At the DFT (r2SCAN) level, Zr4Al (I4/m) shows a volume of 21.7 Å³ per atom. According to DFT (r2SCAN), ZrPdCu2 (Pmmn, no. 59) has a states at the Fermi level per eV per atom of its element (Zr 4d) of 0.86, a states at the Fermi level per eV per atom of its element (Pd 4d) of 0.16 and a states at the Fermi level per eV per atom of its element (Cu 3d) of 0.10. According to r2SCAN+SOC, AlTe (P6_3/mmc, no. 194) has a valence spin splitting of 0.00 meV, a valence spin splitting coefficient α of 0.00 eV Å, a conduction spin splitting of 0.00 meV and a conduction spin splitting coefficient α of 0.00 eV Å. At the r2SCAN+U level, K2UCl5 (Pnma, no. 62) shows an electrons per atom (filled shells, K 3p) of 6.0, a band centre from the valence band top (filled shells, K 3p) of -13.98 eV, an electrons per atom (filled shells, U 6d) of 1.6, an electrons per atom (filled shells, U 5f) of 3.2, a band centre from the valence band top (filled shells, U 5f) of -0.15 eV and an electrons per atom (filled shells, Cl 3p) of 5.5. According to r2SCAN+rVV10, Na3NdTm2Te6 (C2/m, no. 12) has an electron density of states mass of 1.3 m_e, an effective density of conduction states at 300 K of 3.6e+19 per cm³, a distance to the next conduction band of 0.29 eV, a hole mass of 0.53 m_e, a hole density of states mass of 1.0 m_e and an effective density of valence states at 300 K of 2.5e+19 per cm³. According to DFT (r2SCAN), PbBi2F8 (C2/m, no. 12) has a field gradient Vzz (Pb) of 13.8 ×10²¹ V/m², a field gradient's asymmetry (Pb) of 0.21, a field gradient Vzz (Bi) of 9.59 ×10²¹ V/m², a field gradient's asymmetry (Bi) of 0.45, a quadrupole coupling size (Bi) of 97.8 MHz and a highest NQR line (Bi) of 16.0 MHz. According to DFT (r2SCAN), PdAgGa4 (Fddd, no. 70) has a volume of 17.7 Å³ per atom. At the DFT (r2SCAN) level, Sr4NiGa3 (Pmm2, no. 25) shows an elastic constant (C11) of 75.9 GPa, an elastic constant (C12) of 19.5 GPa, an elastic constant (C13) of 19.2 GPa, an elastic constant (C22) of 49.8 GPa, an elastic constant (C23) of 28.1 GPa and an elastic constant (C33) of 34.9 GPa. At the DFT (r2SCAN) level, ScTiGa2 (P4/mmm, no. 123) shows a field gradient's asymmetry (Ga) of 0.00, a quadrupole coupling size (Ga) of 35.6 MHz and a highest NQR line (Ga) of 17.8 MHz. According to DFT (r2SCAN), Sr2Rh3PtSn4 (P-4m2, no. 115) has an interband ε2 (3 eV) of 6.8 and an interband ε2 (5 eV) of 6.3. At the DFT (r2SCAN) level, ScSbO3 (R3m, no. 160) shows a formation energy of -2.56 eV per atom. According to r2SCAN+rVV10, TlCaGeBr5 (C2/c, no. 15) has a nearest neighbours (Ge–Br) of 2.55 Å, a nearest neighbours (Ca–Br) of 2.85 Å and a nearest neighbours (Tl–Br) of 3.22 Å. According to DFT (r2SCAN), Ti3Ni4Bi4 (I-42m) has a volume of 19.6 Å³ per atom. According to r2SCAN+rVV10, BiHfSe (C2/m, no. 12) has a nearest neighbours (Hf–Se) of 2.64 Å and a nearest neighbours (Bi–Hf) of 3.10 Å. At the DFT (r2SCAN) level, ScPtAu2 (I-4m2, no. 119) shows a states at the Fermi level per eV per atom of its element (Sc 3d) of 0.46, a states at the Fermi level per eV per atom of its element (Pt 5d) of 0.11 and a states at the Fermi level per eV per atom of its element (Au 5d) of 0.046. According to r2SCAN+U, Li12Mo5O17 (P-1, no. 2) has an elastic constant (C44) of 63.0 GPa, an elastic constant (C55) of 80.2 GPa, an elastic constant (C66) of 88.3 GPa, an elastic constant (C14) of -0.6 GPa, an elastic constant (C15) of -11.9 GPa and an elastic constant (C16) of 9.2 GPa. At the DFT (r2SCAN) level, BaPd6In12 (R-3m) shows an electrons per atom (filled shells, Ba 5p) of 6.0, a band centre from the Fermi level (filled shells, Ba 5p) of -14.58 eV, an electrons per atom (filled shells, Pd 4d) of 9.3, a band centre from the Fermi level (filled shells, Pd 4d) of -3.50 eV, an electrons per atom (filled shells, In 5s) of 1.1 and a band centre from the Fermi level (filled shells, In 5s) of -5.77 eV. At the DFT (r2SCAN) level, MgAu5Te (P4/mmm, no. 123) shows a states at the Fermi level of 0.38 per eV per atom. At the DFT (r2SCAN) level, GdAl3(BO3)4 (R32) shows a magnetisation of 0.45 T. According to r2SCAN shifted to the HSE06 gap, TlBa3RhO6 (R-3c, no. 167) has a refractive index at 589 nm (across c) of 2.26 and a refractive index at 589 nm (along c) of 2.87. At the r2SCAN+U level, Bi2Cr3O8 (P6_3mc, no. 186) shows a magnetic moment of 0.62 μB per atom. According to r2SCAN+rVV10, the 121Sb Mössbauer spectrum of Sn5SbSe4 (I4/m) has an isomer shift against InSb (Sb) of -0.43 mm/s, a quadrupole coupling (Sb) of -7.26 mm/s, a field gradient Vzz (Sb) of 16.6 ×10²¹ V/m² and a field gradient's asymmetry (Sb) of 0.00. According to DFT (r2SCAN), AgZn3 (P-6m2, no. 187) has a states at the Fermi level of 0.23 per eV per atom. According to r2SCAN+U, AgCoO2 (P6_3/mmc, no. 194) has an electron density of states mass of 2.3 m_e, an effective density of conduction states at 300 K of 9e+19 per cm³, a distance to the next conduction band of 0.05 eV, a hole mass of 3.4 m_e, a hole density of states mass of 15 m_e and an effective density of valence states at 300 K of 1.5e+21 per cm³.